First-principles data

bare (110)-oriented InAs surface, recoil ejection of As from the surface, single recoil event of 6.863 eV, outermost As knocked outward at 0° to the surface normal, 3 As-In bonds to the substrate, 1.57 nm² supercell at 0 K
functional: r²SCAN molecular dynamics
spin moment inside the atomic spheres of the arsenic at 142.08 fs: 1.20 μB
spin moment inside the atomic spheres of the arsenic at 178.83 fs: 1.25 μB